{"formula": "TiNb3O8", "sg": "Immm", "xc": "DFT (r2SCAN)", "cell length a [Å]": 5.940, "unit cell dimension b [Å]": 6.728, "cell parameter along the c axis [Å]": 6.877, "density ρ [g/cm^3]": 5.493, "average nearest-neighbor distance [Å]": 1.978, "minimum first-shell distance around Nb [Å]": 1.995}
{"formula": "Na2SrGeS4", "sg": "I-42m", "case": "-3% axial strain in the [001] direction", "xc": "DFT (r2SCAN)", "energy relative to the unstrained structure [meV/atom]": 3.887, "tension-positive uniaxial stress [GPa]": -1.713}
{"formula": "Ga4Te2SeS", "sg": "P3m1", "xc": "PBE+D3(BJ)", "bulk modulus B0 [GPa]": 30}
{"formula": "Pb2SiN2Cl2", "sg": "C2/m", "case": "4 GPa", "xc": "rVV10", "cell length a [Å]": 11.23, "unit cell dimension b [Å]": 3.722, "cell parameter along the c axis [Å]": 6.573, "density ρ [g/cm^3]": 6.583, "average nearest-neighbor distance [Å]": 2.162, "minimum first-shell distance around N [Å]": 1.665}
{"formula": "TaWMoP3", "sg": "P3m1", "xc": "PET-OMat-S (machine-learned potential)", "bulk modulus B0 [GPa]": 212}
{"formula": "MoSiC2", "sg": "P63mc", "xc": "PET-OMat-S (machine-learned potential)", "lowest zone-center optical phonon frequency (negative if imaginary) [cm⁻¹]": 73.09}
{"formula": "In4P3As", "sg": "Pmm2", "xc": "WC", "calculated Eg (direct) [eV]": 0.374}
{"formula": "B3AlN4", "sg": "P-43m", "xc": "DFT-PBEsol", "density ρ [g/cm^3]": 3.439, "average nearest-neighbor distance [Å]": 1.637, "cell length a [Å]": 3.820, "average distance from the B site to its 4 nearest neighbors [Å]": 1.617}